Simulation summary

Calculations on the Ga₃Cu₃Rh (0001) surface (space group #176) (film 6.2 angstroms in thickness) with DFT (PBEsol) yield a work function of 4.72 eV.
Calculations on the Zn₂MgSrGe₂ (112̄0) surface (space group #164) (film 10.7 angstroms in thickness) with r2SCAN meta-GGA yield a work function of 3.60 eV.
Calculations on Sb_Si[0] (site 2 of 2) in La₅Si₂Sb (space group #69) (32 atoms per supercell, pure elements as reference) with r2SCAN meta-GGA (remark: doubtful: the cells may differ in a second way, such as a distortion that only some of them made, so their differences needn't come from the stated change) yield a formation energy of -0.94 eV.
With DFT (PBEsol), we obtain for As_N (next to 1 Al and 3 In) in ordered In₀.₅Al₀.₅N (space group #160) (substitution level 1/16) a substitution energy of 3.78 eV.